formula, symmetry, case, method, remark, result
orthorhombic Hf0.5Zr0.5O2 between TiN(111) electrodes, -, O atom (bonded to 2 Ti at 2.12 to 2.32 Å and 2 Zr at 2.13 to 2.17 Å; 2.9 Å from the defect's centre; 1.6 Å into the orthorhombic Hf0.5Zr0.5O2 from the electrode's outer plane that the polarization points towards) at Al on Ti's site (in the electrode's outer plane that the polarization points towards) in a stack, r²SCAN ΔSCF, atoms' shifts narrowly missed their lab check; one small model of the interface; includes a wider rearrangement of the stack; atoms move off their sites; the stack's own moments are left out; the oxide's binding energies are probably too high, O 1s core-level binding energy referenced to E_F and calibrated against one experimental peak 530.97 eV
GeO2 in non-crystalline form, -, "reaction Ge-O + HF → Ge-F + H-O of one molecule with one Ge-O bond, for one representative 1.75 Å Ge–O bond, attacked Ge coordinated by 4 O, leaving O by 2 Ge, Ge–O–Ge angle 132°", transition-state theory on r²SCAN+rVV10, "not checked against measurements; a learned potential made the glass; other bonds change too; rough, as the saddle's unstable mode wasn't resolved; the attacked bond doesn't fully break; no tunnelling or back reaction", "log10 of the pre-exponential factor in s⁻¹ at 900 °C, including the zero-point contribution 11.3"
1L-MoS2 after S → Cl exchange of 1.4 S per nm², -, "periodic surface cell, 1.40 nm² in area", HSE06//r²SCAN+rVV10, -, valence band maximum of the slab relative to vacuum -5.01 eV; vacuum-aligned CBM energy of the slab -4.16 eV
uncovered (110) face of molybdenum, -, "adsorbed product of the step NMe2* → NMe* + CH3* (earlier: NMe2 is adsorbed alone), areal coverage of 0.89 per square nanometer", r²SCAN on r²SCAN+rVV10 geometries, the product may have lower forms, electron work function (EWF) with adsorbate 4.08 eV
gas-phase DEA reaction SF5Br + e⁻ → SF4Br + F⁻, -, -, B2GP-PLYP-D3(BJ)//ωB97X-D3(BJ), "not checked against measurements; a species has a lower, rearranged form", 0 K thermochemical limit for the reaction 0.81 eV
amorphous SiO2 with 4.1 OH per nm², -, "reaction O-H* + MoCl5 → O-MoCl4* + HCl at a full inhibitor layer of 1,2,4-triazole (bound by triazole + OH* → C2H2N3* + H2O; 3.4 per nm²), 1.45 nm² cell, gas at 10 Pa", transition-state theory on rev-vdW-DF2//r²SCAN+rVV10, not checked against measurements; one patch of a glass that a learned potential made; the slab has a lower form; with estimated vibrations, "log10 of the site-normalized net reaction rate in s⁻¹ at 250 °C, with competing channels neglected -21.3; log10 of the site-normalized net reaction rate in s⁻¹ at 400 °C, with competing channels neglected -16.7; log10 of the site-normalized net reaction rate in s⁻¹ at 550 °C, with competing channels neglected -13.7"
monoclinic HfO2, P21/c, "C on O's site next to Ca on Hf's site, charge -1, at a 3-fold site of O, C1 symmetry", r2SCAN, -, C–O bond length at the defect 1.478 angstrom; total magnetic moment (spin contribution) 1 μB
diamond cubic Si, -, "substitutional Ta, charge 0, spin 1/2, about D2d symmetry, nucleus: Si with 4 Si at 2.36 Å, 6.66 Å from the atom with the most spin, mean of 8 alike", HSE06, -, net spin within the atom's Voronoi cell 0.000 electrons
amorphous InGaZnO4 of low density (5.24 g/cm³), -, "Zn atom (with a share of the trapped electrons; neighbours O at 1.90, 1.93, 1.97 and 2.24 Å; nearest metal Ga at 3.19 Å; 2.46 Å from the defect) at an O vacancy (charge 0; the missing O was bonded to 2 In and 2 Zn; nearest metals In at 1.8 Å, In at 2.2 Å, Zn at 2.5 Å and Zn at 2.6 Å)", r²SCAN ΔSCF, not checked against measurements; a learned potential made the glass, "Zn 2p chemical shift in binding energy, referenced to the average of all Zn sites in the defect-free film 0.33 eV"
free pair of neutral aluminum and molybdenum atoms, -, "lowest electronic state found, relative to the separated-atom limit", scalar-relativistic Hartree-Fock, not checked against measurements, potential energy of interaction with the atoms 0.2 Å apart 10102.3 eV; potential energy of interaction with the atoms 0.25 Å apart 6202.3 eV; potential energy of interaction with the atoms 0.3 Å apart 4045.8 eV; potential energy of interaction with the atoms 0.35 Å apart 2790.8 eV; potential energy of interaction with the atoms 0.4 Å apart 2012.4 eV; potential energy of interaction with the atoms 0.45 Å apart 1475.8 eV
Si2N2O, Cmc21, "interstitial H, charge 0, spin 1/2, about Cs symmetry, nucleus: N with 3 Si at 1.72 to 1.73 Å, 2.92 Å from the atom with the most spin, mean of 2 alike", HSE06, this charge is never the stable one, ¹⁴N isotropic hyperfine coupling constant 0.37 MHz; axial part b of the ¹⁴N hyperfine interaction (A∥ = a_iso + 2b) 0.49 MHz; ¹⁴N nuclear quadrupole coupling constant -2.25 MHz; nuclear quadrupole coupling asymmetry η 0.06; net spin within the atom's Voronoi cell 0.006 electrons; p-orbital spin population in the atom's PAW sphere 0.004 electrons
antipolar Pbca phase of HfO2 with Mn substituted on 9.38% of the cation sites and 4.69% of the O sites vacant for charge compensation, -, "zero pressure, one Hf29Mn3O61 SQS", HSE06 on r²SCAN+rVV10 geometries, not checked against measurements; the polar phase is strongly distorted, "energy difference from the polar Pca2_1 phase, E − E(Pca2_1) -1.8 meV per formula unit"